Simulation summary

According to r2SCAN, HfNbZn2 (space group P4/mmm) has a ΔHf of -0.2 eV per atom. At the r2SCAN level, PuZn3P3 (space group Cmcm) shows a ΔHf of -0.7 eV per atom. At the r2SCAN level, Y2MnPt4Al3 (space group P-4m2) shows a ΔHf of -1.1 eV per atom. According to r2SCAN, AgSb5O13 (space group Cmcm) has a ΔHf of -1.4 eV per atom. According to r2SCAN, SrRh4B4 (space group P42/n) has a ΔHf of -0.5 eV per atom. According to r2SCAN, Y2Au8Ga (space group Immm) has a ΔHf of -0.6 eV per atom. According to r2SCAN+rVV10, SbCl3F6 (space group Cmce) has a ΔHf of -1.7 eV per atom. At the r2SCAN+U level, V2O3(OH)3 (space group P-1) shows a ΔHf of -1.8 eV per atom. At the r2SCAN+rVV10 level, (NH4)2MoS4 (space group Pnma) shows a ΔHf of -0.5 eV per atom. At the r2SCAN level, MnFeNi4 (space group C2/m) shows a ΔHf of -0.1 eV per atom. According to r2SCAN+rVV10, Cs4H2ClF (space group Imma) has a ΔHf of -1.4 eV per atom. According to r2SCAN, La2PtSi2 (space group C2/m) has a ΔHf of -1.1 eV per atom. At the r2SCAN level, Sr6CaY2Cu6Ga3O21 (space group Cc) shows a ΔHf of -2.3 eV per atom. At the r2SCAN level, Mg3PdCu2 (space group P-3m1) shows a ΔHf of -0.3 eV per atom. At the r2SCAN level, ScAgGa2 (space group P4/mmm) shows a ΔHf of -0.4 eV per atom. According to r2SCAN, La2AlSi (space group P21/m) has a ΔHf of -0.7 eV per atom. At the r2SCAN level, Ca2MgZn16 (space group R3m) shows a ΔHf of -0.2 eV per atom. At the r2SCAN level, Ca3In2Sn (space group Cmmm) shows a ΔHf of -0.6 eV per atom. According to r2SCAN, Sr3Au2In4 (space group C2/m) has a ΔHf of -0.7 eV per atom. At the r2SCAN level, La3Ni2Ga7 (space group R-3m) shows a ΔHf of -0.6 eV per atom. According to r2SCAN, LiLaOSe (space group P4/nmm) has a ΔHf of -2.7 eV per atom. At the r2SCAN level, LaNi2Sn2 (space group I4/mmm) shows a ΔHf of -0.5 eV per atom. According to r2SCAN+rVV10, Tl2TiI5Br (space group I4mm) has a ΔHf of -0.8 eV per atom. According to r2SCAN, MgNiRhZn (space group F-43m) has a ΔHf of -0.3 eV per atom. At the r2SCAN level, Rb3Sr2RuO6 (space group C2/m) shows a ΔHf of -1.9 eV per atom. At the r2SCAN level, Mg2Pd3Au3 (space group Pmmm) shows a ΔHf of -0.6 eV per atom. According to r2SCAN, Sr4Zn2GaSi5 (space group P-6m2) has a ΔHf of -0.5 eV per atom. At the r2SCAN+U level, Mo2O5 (space group I-4) shows a ΔHf of -1.9 eV per atom. At the r2SCAN+U+rVV10 level, BaFeBr4 (space group I4122) shows a ΔHf of -1.6 eV per atom. At the r2SCAN level, ZrRuRhGa (space group F-43m) shows a ΔHf of -0.8 eV per atom. According to r2SCAN+rVV10, CsCaDyCl6 (space group P312) has a ΔHf of -2.7 eV per atom. At the r2SCAN level, HfFe4Au (space group F-43m) shows a ΔHf of -0.1 eV per atom.